Formula, Space group, System, Theory, Remark, Result
rock salt magnesia, -, "neutral V_Mg defect, calculated in a cell of 54 atoms", r²SCAN+rVV10, -, total magnetic moment per cell 2 Bohr magnetons; largest single-site spin moment (m_max) 0.201 Bohr magnetons
monoclinic Mg2Zn3S5, #8, "As_S defect (site 1 of 5), substitution level 1/15", PBE+D3, -, total magnetic moment per cell 1 Bohr magnetons; largest single-site spin moment (m_max) 0.750 Bohr magnetons
rutile-type vanadium(II) fluoride, -, "O_F defect, doped at 1 in 16, biaxially strained by +0.5% in the (001) plane", PW91, -, total magnetic moment per cell 23 Bohr magnetons; largest single-site spin moment (m_max) 2.716 Bohr magnetons
rock salt aluminum nitride, -, "neutral V_N defect, calculated in a cell of 32 atoms", PBEsol, -, total magnetic moment per cell 0.999 Bohr magnetons; largest single-site spin moment (m_max) 0.096 Bohr magnetons
CuAu-ordered AlGaN2, -, "neutral N_i defect, calculated in a cell of 32 atoms", r2SCAN, -, total magnetic moment per cell 1 Bohr magnetons; largest single-site spin moment (m_max) 0.333 Bohr magnetons
AgInTe2, I-42d, "neutral Te-on-In antisite, 32-atom cell", r2SCAN, doubtful, total magnetic moment per cell 0.250 Bohr magnetons; largest single-site spin moment (m_max) 0.082 Bohr magnetons
wurtzite InN, P63mc, "neutral In vacancy, 36-atom cell", PBEsol, -, total magnetic moment per cell 2.923 Bohr magnetons
spinel Sn3N4, Fd-3m, "neutral N vacancy, 28-atom cell", WC, doubtful, total magnetic moment per cell 0.334 Bohr magnetons; largest single-site spin moment (m_max) 0.053 Bohr magnetons
orthorhombic HfZr3O8, #25, "Bi_Zr defect (site 2 of 2), substitution level 1/6", PBEsol, -, total magnetic moment per cell 0.971 Bohr magnetons; largest single-site spin moment (m_max) 0.173 Bohr magnetons
monoclinic Zr2TiSnS8, #12, "neutral Sn_S defect (next to 1 Sn and 2 Zr), calculated in a cell of 24 atoms", LDA, doubtful, total magnetic moment per cell 0.319 Bohr magnetons; largest single-site spin moment (m_max) 0.118 Bohr magnetons
monoclinic Ge3Si3N8, #5, "In_Si defect (site 1 of 2), substitution level 1/6", LDA, -, total magnetic moment per cell 1 Bohr magnetons; largest single-site spin moment (m_max) 0.152 Bohr magnetons
monoclinic TaNbO5, #6, "neutral Ta_i defect, calculated in a cell of 28 atoms", r2SCAN, "doubtful: the moment doesn't fit the electron count, so bands are partly filled on this k-mesh", total magnetic moment per cell 1.14 Bohr magnetons; largest single-site spin moment (m_max) 0.420 Bohr magnetons
trigonal Cd3Zn3S5Te, #156, "Al_Zn defect (site 1 of 3), substitution level 1/9", optB86b-vdW, doubtful, total magnetic moment per cell 0.440 Bohr magnetons; largest single-site spin moment (m_max) 0.027 Bohr magnetons
Mg4GeSiO8, P3m1, "neutral Mg vacancy (site 2 of 2), 28-atom cell", PBE, -, total magnetic moment per cell 2 Bohr magnetons; largest single-site spin moment (m_max) 0.359 Bohr magnetons
trigonal Cd3Se2Te, #156, "As_Te defect, substitution level 1/4", PBEsol, "doubtful: the moment doesn't fit the electron count, so bands are partly filled on this k-mesh", total magnetic moment per cell 0.555 Bohr magnetons; largest single-site spin moment (m_max) 0.108 Bohr magnetons
orthorhombic Sn3GeO8, #47, "Bi_Sn defect (site 3 of 3), substitution level 1/6", B3LYP, doubtful, total magnetic moment per cell 0.250 Bohr magnetons; largest single-site spin moment (m_max) 0.049 Bohr magnetons
GaAl6As7, Cm, "neutral As vacancy (site 6 of 7), 42-atom cell", PBE, "doubtful: the moment doesn't fit the electron count, so bands are partly filled on this k-mesh", total magnetic moment per cell 0.752 Bohr magnetons; largest single-site spin moment (m_max) 0.058 Bohr magnetons
InGa3SeS3, P3m1, "As substituting for Se, 1 in 4", r²SCAN+D4, -, total magnetic moment per cell 1 Bohr magnetons; largest single-site spin moment (m_max) 0.172 Bohr magnetons
orthorhombic Rb2AgSb, #63, "Mg_Ag defect, 12.5% Mg-doped", PBEsol, doubtful, total magnetic moment per cell 0.499 Bohr magnetons; largest single-site spin moment (m_max) 0.016 Bohr magnetons
rhombohedral InGaSeTe, #160, "neutral V_In defect, 28-atom supercell, +1% in-plane biaxial strain, (0001)-oriented in the ordered crystal's frame", PBE+D3(BJ), doubtful, total magnetic moment per cell 0.208 Bohr magnetons; largest single-site spin moment (m_max) 0.023 Bohr magnetons
stishovite (silicon dioxide), #136, "N_O defect, biaxial ε∥ = +1% on (001), 12.5% N", PBEsol, -, total magnetic moment per cell 0.991 Bohr magnetons
monoclinic Ge9Si, #8, "neutral V_Ge defect (site 6 of 9), calculated in a cell of 30 atoms", r2SCAN, doubtful, total magnetic moment per cell 0.222 Bohr magnetons; largest single-site spin moment (m_max) 0.024 Bohr magnetons
InGa3S4, P3m1, "Zn substituting for Ga (site 2 of 3), 1 in 12", LDA, "doubtful: a missing or small moment may come from starting with too little spin, or none", total magnetic moment per cell 0.000 Bohr magnetons; largest single-site spin moment (m_max) 0.000 Bohr magnetons
monoclinic Rb2MnTe2, #15, "neutral V_Mn defect, calculated in a cell of 30 atoms", RPBE, -, total magnetic moment per cell 23 Bohr magnetons; largest single-site spin moment (m_max) 4.299 Bohr magnetons